Calculated properties

| crystal | space group | case | theory | remark | result |
|---|---|---|---|---|---|
| GSF structure at u = ½ of 1/3[1-100] on the (0001) plane of hcp Ru₀.₈₃₃Mo₀.₁₆₇ (random alloy) | - | without segregation | PBEsol on r2SCAN geometries | not checked against measurements | E_GSF 860 mJ/m² |
| wurtzite BeO | P6₃mc, #186 | F_O, charge +1, atom: O with 4 Be at 1.58 to 1.68 Å, 2.7 Å from the defect | HSE06 ΔSCF on r2SCAN geometries | such values missed their lab check | O 1s binding energy shift with respect to the pristine bulk 0.82 eV |
| In-Ga-Zn oxide (amorphous, 4:2:3 metal atomic ratio) | - | Zn atom (bonded to 5 O; 3.88 Å from the defect) at interstitial H (charge -1; as H on metal; nearest metals In at 1.7 Å, In at 2.1 Å, Zn at 2.9 Å, Ga at 3.0 Å and In at 3.1 Å) | DFT-r2SCAN | not checked against measurements; a learned potential made the glass; usually not the lowest form at this charge; without the cell's charged background, about 0.2 eV higher per unit of positive charge; with the core hole its sign may differ | initial-state chemical shift of the Zn 1s binding energy from its mean in the defect-free film -0.32 eV; initial-state ΔBE(Zn 1s) vs. the same atom without the defect -0.19 eV |
| transition state of the gas-phase addition Nb((CH3)3CN)(N(CH3)2)3 + SiH4 → NbH(SiH3NC(CH3)3)(N(CH3)2)3 | - | singlet path | ωB97X-D3(BJ) | - | length of the breaking Si–H bond 1.60 Å; bond order (Mayer) of the Si–H bond undergoing cleavage 0.60; bond-forming Nb···H distance 2.00 Å; BO_Mayer(Nb–H) of the forming bond 0.34; bond-forming Si···N distance 1.93 Å; BO_Mayer(Si–N) of the forming bond 0.61 |
| Si-terminated TaSi₂(10-12) with one Ta atom 1.2 Å below the surface replaced by Mg | - | Mg relaxes off the site | RPBE on rescaled rev-vdW-DF2 geometries | the same calculation in rev-vdW-DF2 missed its lab check on pure metals | Mg_Ta defect formation energy with chemical potentials from solid Mg and solid Ta 1.00 eV; segregation energy E_seg with respect to the same type of site at a depth of 4.2 Å (negative if this site is favoured) -1.80 eV |
| surface reaction Ti(C₂H₅)Cl₃* → Ti(C₂H₄)Cl₃* + H* on the Al-terminated γ-TiAl(110) surface | - | - | RPBE//rev-vdW-DF2 | further bonds break past the saddle | forward barrier E_a,fwd, referenced to the adsorbed reactant 0.85 eV |
| formation of SiH* and iPr-amd* from SiHN(C(CH₃)(NCH(CH₃)₂))(CH(CH₃)₂)* on the CoSi(100) surface terminated by Co and Si atoms | - | iPr-amd: N,N'-diisopropylacetamidinate | optB88-vdW//rev-vdW-DF2 | the same calculation in rev-vdW-DF2 missed its lab check | forward barrier E_a,fwd, referenced to the adsorbed reactant 0.14 eV |
| OH-containing amorphous SiO₂ (OH/Si molar ratio 1/6, cell composition Si₃₆O₇₅H₆) | - | one triplet O2 molecule, at one cell's bottleneck, in a ring of 7 Si and 7 O atoms, centred 2.12 Å from the nearest atom of the undisturbed glass, closest contact O to H 2.20 Å | r2SCAN+rVV10 | the glass is a bond-switching model; the search can miss sites where the gas takes an electron or reacts | hop distance over the barrier 6.4 Å; maximum displacement of any glass atom between the initial and final states of the hop 0.3 Å; migration energy E_m for that individual jump from its shallower side, computed with coarser settings 0.92 eV; diffusion barrier of that individual hop from its more stable site, with coarser settings 1.24 eV |
| 4H-SiC | - | In_C, on the 2b site with 4 Si neighbours at a mean 1.88 Å, in the growth that favours it most, with chemical potentials relative to the elements of 0 eV for In and -0.59 eV for C | r2SCAN with HSE06 band edges | not converged with the cell's size; not checked against measurements | charge-state +2 formation energy (E_F at the VB maximum) 6.38 eV; charge-state +1 formation energy (E_F at the VB maximum) 7.53 eV; charge-state 0 formation energy (E_F at the VB maximum) 9.31 eV; charge-state -1 formation energy (E_F at the VB maximum) 11.54 eV; ΔH_f (E_F = E_VBM + E_g/2) 9.10 eV |
| an isolated pair of neutral Mg and Al atoms | - | lowest electronic state found, relative to the separate atoms | scalar-relativistic r2SCAN | not checked against measurements | V(r = 2.4 Å) -0.164 eV; V(r = 2.6 Å) -0.477 eV |
| bond scission of adsorbed SiI₂OH that gives SiI₂* and OH* on Si-terminated MoSi₂(112) with the tetragonal crystal structure | - | - | optB88-vdW//rev-vdW-DF2 | the same calculation in rev-vdW-DF2 missed its lab check; the saddle is mainly another motion than the bond's breaking | forward barrier E_a,fwd, referenced to the adsorbed reactant 0.12 eV |
| the reaction cyclo[CH(SiH)CHCHCHCH]* → cyclo[CH(Si)CHCHCHCH]* + H* on Sc/Si-terminated ScSi(010) (axes c < a < b) | - | - | RPBE//rev-vdW-DF2 | the program warned about an electronic state | forward barrier E_a,fwd, referenced to the adsorbed reactant 0.44 eV |
| gas-phase reaction Fe(CO)4(PF3) → Fe(CO)4 + PF3 | - | - | CCSD(T)//PBE0-D3(BJ) | a ground state's spin is unsure; a large T1 diagnostic | bond-breaking enthalpy at 298 K 192.2 kJ/mol |
| wurtzite AlN with Ca on 8.33% of the cation sites and Ti on 8.33% of the cation sites | - | (0001) film at -1% biaxial strain, one quasi-random Al40Ca4Ti4N48 cell | DFT (LDA) | not checked against measurements | ε_⊥^S (static, E ⊥ c) 9.26; ε_zz (static, z ∥ c) at constant strain 11.62 |
| In-Ga-Zn oxide (amorphous, 1:3:2 metal atomic ratio) | - | Ga atom (with a share of the trapped electrons; neighbours O at 1.90, 1.92 and 1.93 Å; nearest metal Ga at 2.57 Å; 1.55 Å from the defect) at an O vacancy (charge 0; the missing O was bonded to 2 Ga and 1 Zn; nearest metals Ga at 1.5 Å, Ga at 1.8 Å, Zn at 2.7 Å, Ga at 3.4 Å and Zn at 3.5 Å) | HSE06 ΔSCF on r2SCAN geometries | not checked against measurements; a learned potential made the glass | Ga 2p chemical shift in binding energy, referenced to the average of all Ga sites in the defect-free film -0.30 eV |
| Au | Fm-3m, #225 | migration of a substitutional Rh impurity atom into a neighboring V_Au, 2.92 Å jump with fractional vector 0, 0.5, 0.5 | r2SCAN + a wind-force scattering model | this method missed its lab check; may depend on the cell's size | wind effective valence times resistivity, K, with the current parallel to the atomic jump (negative sign for a wind force along the electron flow) -249 μΩ·cm |
| the reaction CH2* → CH* + H* on Ir(111) precovered with 3.9 C per nm² | - | 1.03 nm² cell | harmonic transition-state theory on RPBE//rev-vdW-DF2 | an adsorbed state may be short-lived; the search may have missed a lower arrangement of the layer | log10 of the rate constant of the forward reaction in s⁻¹ at 200 °C 12.9; log10 of the rate constant of the forward reaction in s⁻¹ at 300 °C 12.9; log10 of the rate constant of the forward reaction in s⁻¹ at 400 °C 12.9 |
| reaction Ru(Me-amd)2(CO)2* → Ru(Me-amd)(CO)2* + Me-amd* on Ru(10-11) | - | Me-amd: N,N'-dimethylacetamidinate | harmonic transition-state theory on r2SCAN+rVV10//rev-vdW-DF2 | the same calculation in rev-vdW-DF2 missed its lab check on barriers; a lower path, on which other bonds change too, may exist | log10 of the rate constant of the forward reaction in s⁻¹ at 200 °C 11.2; log10 of the rate constant of the forward reaction in s⁻¹ at 300 °C 11.5; log10 of the rate constant of the forward reaction in s⁻¹ at 400 °C 11.8; log10 of the reverse rate constant in s⁻¹ at 300 °C, per site at unit coverages -0.2; log10 of the fraction of gas-phase collisions with the surface that lead to reaction at 300 °C 0.0 |
| the gas-phase addition MoO2I2 + H2 → Mo(OH)2I2 | - | - | r2SCAN-D4//ωB97X-D3(BJ) | not checked against measurements | ΔH‡ (298 K, singlet path, vs. separated reactants) 200.6 kJ/mol |
| In-Ga-Zn oxide (amorphous, 1:1:4 metal atomic ratio) | - | Zn atom (neighbours O at 1.87, 1.88, 2.07 and 2.21 Å; nearest metal Zn at 2.88 Å; 2.3 Å from the defect) at an O vacancy (charge +2; the missing O was bonded to 1 Ga and 3 Zn; nearest metals Zn at 1.8 Å, Zn at 2.3 Å, Zn at 2.3 Å, Ga at 2.3 Å and Ga at 3.2 Å) | HSE06 ΔSCF on r2SCAN geometries | not checked against measurements; a learned potential made the glass; includes a lasting rearrangement of the glass; without the cell's charged background, about 0.2 eV higher per unit of positive charge | Zn 2p chemical shift in binding energy, referenced to the average of all Zn sites in the defect-free film -0.16 eV |
| wurtzite GaN | P63mc | vacancy of Ga next to interstitial H, charge 0, spin 1, about Cs symmetry, nucleus: N with 3 Ga at 1.93 to 1.94 Å, with the most spin, mean of 2 alike | PBEsol on HSE06 geometries | - | isotropic part of the nitrogen-14 hyperfine tensor 11.0 MHz; ¹⁴N anisotropic hyperfine constant b (A∥ = a + 2b) 14.1 MHz; ¹⁴N NQCC 2.44 MHz; spin density integrated over the atom's Voronoi cell 0.627 electrons |
| freestanding (0001)-oriented film of wurtzite ZnO (P63mc, 2 cation layers thick) | - | 2×2 cell, with 2 × (OH⁻ added on the positive face and H⁺ added on the negative face) per 36 Å² cell | one-shot HSE06 on r2SCAN+rVV10 orbitals and geometries | not checked against measurements; sensitive to the arrangement of H; the k-mesh can miss a band edge | electron affinity from the bulk CBM at the positive polar surface 2.73 eV; electron affinity from the bulk CBM at the negative polar surface 3.71 eV |
| bare Pt(111) | - | Cl atom (bonded to 3 Pt of the surface) of reacted SiMe3Cl (split into C3H9Si (on Pt) and Cl (on Pt)), coverage 0.94 per nm² | r2SCAN on r2SCAN+rVV10 geometries | other products may be lower | net Bader charge of the chlorine atom in the ground state -0.33 e; Bader charge of Cl with the core hole (hole charge included) 0.02 e; change in adsorbate Bader electron population from the ground state to the core-hole state (overestimates electron transfer) 0.67 |
| AgO | P4₂/mmc, #131 | r2SCAN structure | PBEsol + Boltzmann transport with a constant mean free path | not checked against measurements | three-axis-averaged transverse orbital Δρ/ρ(0) at Bℓ = 100 T nm (ℓ the mean free path) 0.75 %; three-axis-averaged transverse orbital Δρ/ρ(0) at Bℓ = 1000 T nm (ℓ the mean free path) 25 %; three-axis-averaged longitudinal orbital magnetoresistance at Bλ = 100 T·nm 0.27 %; three-axis-averaged longitudinal orbital magnetoresistance at Bλ = 1000 T·nm 8.4 % |
| reaction SnOCl⁺(g, rearranged) → SnCl⁺(g) + O(g) | - | - | ωB97M-V//ωB97X-D3(BJ) | not checked against measurements | ΔE_diss(0 K) 1.87 eV |
| polar orthorhombic (Pca21) ZrO2 with Ga on 3.12% of the cation sites, Sc on 3.12% of the cation sites and compensating vacancies on 1.56% of the O sites | - | stress-free, one quasi-random Zr30GaScO63 cell, uniform polarization reversal through the tetragonal structure | DFT (LDA) | the same calculation in r2SCAN+rVV10 missed its lab check; real films switch at far lower fields | E_c,int from the path's maximum slope, forward direction 10.1 MV/cm; E_c (intrinsic, max. path slope, backward) 8.3 MV/cm |
| N in place of O at the 180° domain wall on (100) in polar orthorhombic (Pca21) HfO2 | - | with the tetragonal pattern kept and the polar layers in register, charge -1, defect at (0.25, 0.75, 0.25) of the non-polar parent's cell, 3-fold O site, one defect per 51 Å² of wall, wall moving with oxygen staying in its cation tetrahedron | LDA on r2SCAN+rVV10 geometries | not checked against measurements; depends on the cell's width | domain-wall propagation barrier in the absence of the defect, at equal wall area 0.316 eV |
| melt-quenched amorphous InGaZnO₄ (quench rate 270 K/ps) | - | O atom (bonded to 1 In, 1 Ga and 1 Zn at 1.87 to 2.14 Å), defect-free, quenched sample 7 | HSE06 on r2SCAN geometries | such values missed their lab check; a learned potential made the glass | nuclear quadrupole coupling constant C_Q of ¹⁷O 3.48 MHz |
| β-Si₃N₄(0001) with 6.0 × 10^14 cm⁻² NH₂ and 6.0 × 10^14 cm⁻² NH | - | etch step (*N)2(*NH)SiF + FNO(g) → (*N)2SiF2 + *NH(NO) (FNO breaking the Si-N back bond (to *NH)), 1.50 nm² cell | RPBE//r2SCAN+rVV10 | r2SCAN+rVV10 missed its lab check on barriers; a lower path may exist | barrier height measured from the adsorbed state 2.00 eV; ΔE_TS (relative to the separated reactants) 2.17 eV; energy barrier for the back reaction 0.33 eV; overall barrier (largest rise from any state to a later one) 2.17 eV |
| zinc-blende InP | F-43m | Al on In's site next to a vacancy of In, in the lowest form on its migration path | DFT-PBEsol | the same calculation in r2SCAN missed its lab check | charge-state -3 relaxation volume, Fermi level pinned to the valence band edge -37.1 Å^3; relaxation volume for q = -3, E_F at the CBM -75.7 Å^3 |
| gas-phase dissociation OMCTS → C7H21O4Si4 (SMILES C[Si]1O[Si](C)(C)O[Si](C)(C)O[Si](C)(C)O1) + CH3 | - | parent molecule: octamethylcyclotetrasiloxane | PBE0-D3(BJ)//ωB97X-D3(BJ) | not checked against measurements | BDE at 0 K 3.96 eV |
| amorphous Al₂O₃ with 7.2 F/nm² | - | reaction Al* + 3 F* + PMe3(g) → Al vacancy + AlF3(PMe3)(g) at a top Al atom (originally bonded to 2 O and 2 F), 1.11 nm² cell | ωB97M-V//r2SCAN+rVV10 | not checked against measurements; one patch of a glass that a learned potential made; the surface is metastable, as it has a lower form | energy change of the overall reaction per etched atom 1.63 eV |